DFT results

* silicon (Fd3̄m, No. 227), Si knock-on, PKA coordinated by 4 Si, 144-atom supercell, 0 K, recoil direction [-1 0.03 0.54], 40° from the direction to a bonded neighbor, impact parameter 1.1 Å with the Si atom 3.7 Å ahead: r2SCAN molecular dynamics (remark: not checked against measurements; the damage lies in a narrow window, as a stronger kick left none; may be too low, as the damage wasn't relaxed; from the kinematics of one head-on collision with a free atom) minimum Xe ion energy to give the threshold recoil (for any lasting damage) 40.8 eV, minimum electron energy to give the threshold recoil (for any lasting damage) 245 keV
* MgO (Fm-3m), recoiling O atom, bonded to 6 Mg, 184-atom cell at 0 K, kicked along [0.59 -0.85 -1], 46° from pointing at a bonded neighbour, on a line that passes 0.8 Å from the Mg atom 3.5 Å ahead: r2SCAN molecular dynamics (remark: this method missed its lab check in oxides; from the kinematics of one head-on collision with a free atom) minimum Xe ion energy to give the threshold recoil (for any lasting damage) 88.3 eV, minimum electron energy to give the threshold recoil (for any lasting damage) 207 keV
* SiGe (F-43m), recoiling Si atom, bonded to 4 Ge, 144-atom cell at 0 K, kicked along [-1 1 0.2], 43° from pointing at a bonded neighbour, on a line that passes 0.5 Å from the Si atom 3.9 Å ahead: r2SCAN molecular dynamics (remark: not checked against measurements; from the kinematics of one head-on collision with a free atom) minimum Xe ion energy to give the threshold recoil (for any lasting damage) 19.6 eV, minimum electron energy to give the threshold recoil (for any lasting damage) 129 keV